Simulation summary

GGA-PBEsol run on TaCoAl (Cmmm), at 3 GPa finished: longest Al–neighbour distance in the first coordination sphere = 2.736 Å, relative volume variation = -1.528 %
GGA-PBEsol run on In2AlN3 (Imm2), -2.4% uniaxial strain along [001] finished: longest Al–neighbour distance in the first coordination sphere = 1.946 Å, ⟨ε_⊥⟩ = 0.940 %
r2SCAN meta-GGA run on ordered AlP₀.₂₅As₀.₇₅ (Pmm2, orthorhombic) finished: longest Al–neighbour distance in the first coordination sphere = 2.463 Å
GGA-PBEsol run on Al₅Ti₃ (Pmmm, orthorhombic) finished: longest Al–neighbour distance in the first coordination sphere = 2.923 Å
r2SCAN meta-GGA run on Al₃CuPtTi (Amm2, orthorhombic), at 1.5 GPa finished: longest Al–neighbour distance in the first coordination sphere = 2.833 Å, relative volume variation = -0.995 %